First-principles data

compound & system & functional & strongest attractive force pulling the aluminum atom back towards the surface [eV/Å] & upward shift of the aluminum atom where the force is largest [Å] & polar emission angle as the Al comes clear of the surface [°] & lateral kinetic energy of the Al atom as it clears the surface [eV] & kinetic energy Ek of the slab as the aluminum atom comes free of the surface [eV] & max. displacement in the slab as the Al gets clear [Å] \\
\hline
bare (111) face of Al & recoil ejection of Al from the surface, kick 50° from the outward normal at a random open azimuth to the Al atom, which has 9 Al-Al bonds to the surface and is outermost, 0.83 nm² cell at 0 K, one trajectory after a recoil of 6.658 eV & r2SCAN molecular dynamics & 1.18 & 2.76 & 51 & 0.73 & 0.73 & 0.46 \\